Simulation summary

YLuTa2S8 (P2/m), superlattice period 2 + 2 | HSE06+D3 | mean distance from Y to its 6 nearest neighbours: 2.677 Å | mean distance from Lu to its 6 nearest neighbours: 2.653 Å